DFT results

Compound & Case & Functional & Remark & Result \\
\hline
(10-10) 180° domain wall in wurtzite Al$_{0.583}$In$_{0.417}$N & the zigzag inversion boundary IDB*, one random arrangement of 216 sites & PBEsol on r2SCAN+rVV10 geometries & not checked against measurements; the path didn't fully converge & mean energy barrier for one-step propagation of a planar domain wall 491 mJ/m² \\
the 180° domain wall on (010) in polar orthorhombic (Pca21) Hf0.889La0.056Ta0.056O2 & with the tetragonal pattern kept and the polar layers in register, one random arrangement of 216 sites & r2SCAN+rVV10 & not checked against measurements & mean barrier for the wall to move one step, held flat (with oxygen staying in its cation tetrahedron) 90 mJ/m² \\
(11-20) 180° domain wall in wurtzite Al$_{0.750}$Y$_{0.250}$N & the armchair inversion boundary, one random arrangement of 240 sites & r2SCAN on r2SCAN+rVV10 geometries & not checked against measurements; the path didn't fully converge & mean energy barrier for one-step propagation of a planar domain wall 179 mJ/m² \\